As2 S3 (P-1, no. 2), nanosheet, 1 layer by DFT-LDA → calculated minimum direct band gap 2.070 eV; vs measured: bulk As2 S3 (phase not stated): smallest direct gap 2.8 eV (single crystal, absorption)
ordered Ge$_{0.375}$Si$_{0.625}$ (Pmm2, no. 25), Ga$_\text{Ge}$ (site 1 of 3), 1 in 12 by DFT (PBE) (remark: doubtful: it includes the strain energy of another functional's geometry) → substitution energy E$_{sub}$ 0.40 eV